DFT (r2SCAN) predicts that the recoil ejection of SiCl(OH) from the surface of α-quartz (SiO₂) (0001) with 9.7 geminal SiOH/nm², 0.7 OH/nm² replaced by Cl (SiCl(OH) recoiling as a unit along the outward normal, bound to the surface by 2 Si–O bonds, its Si initially 1.60 Å below the uppermost atom, 1.44 nm² supercell at 0 K) has a mean length of its Si-O bonds to the surface (before the kick) of 1.61 Å, a Si-O bond length within the group (before the kick) of 1.61 Å, a Si-Cl bond length within the group (before the kick) of 2.05 Å, a O-H bond length within the group (before the kick) of 0.99 Å, a total Bader charge of the group (before the kick) of 1.62 e and a Bader charge of the kicked Si (before the kick) of 3.16 e. optB88-vdW//rev-vdW-DF2 predicts that the dissociation of adsorbed IrH(PF₃)₄ into adsorbed Ir(PF₃)₄ and H on O-precovered Ir(111) (5.0 O atoms per nm²) (surface cell area 1.61 nm²) (remark: the same calculation in rev-vdW-DF2 missed its lab check on clean surfaces' barriers; a pose with a barely broken bond is lower; an adsorbed state may be short-lived; the saddle is mainly another motion than the bond's breaking) has a reverse activation barrier from the separately adsorbed products of 0.11 eV.